an extra B atom in amorphous Ti35Si22N43, mean over cells, at the most stable site
functional: r2SCAN
remark: a most stable site has a host atom moved to another place, and a lower one may have been missed; a learned potential made the glass
distance from B to the nearest host atom: 1.63 Å
coordination number of B: 6